| Crystal | System | Theory | Remark | Vacancy-mediated migration barrier into an adjacent Ni vacancy [eV] |
|---|---|---|---|---|
| W substituting for Ni in amorphous Ni$_{50}$Ta$_{50}$ | averaged over the different sites | PBEsol on r²SCAN geometries | not checked against measurements; a learned potential made the glass; only 1 site gave a value; sites were chosen for an easy hop of the host's atom | 2.58 |